DFT results

| Compound | Space group | System | Method | Formation energy [eV] |
|---|---|---|---|---|
| magnesium cadmium zinc oxide (MgCdZnO₃) | P2/m | neutral antisite Mg on the Zn sublattice (site 1 of 2), 24-atom cell, from the pure elements | SevenNet-l3i5 (machine-learned potential) | -2.7 |
| ordered Hf₀.₇₅Zr₀.₂₅C | P4/mmm | neutral interstitial H atom, 32-atom cell, from the pure elements | r²SCAN | 0.8 |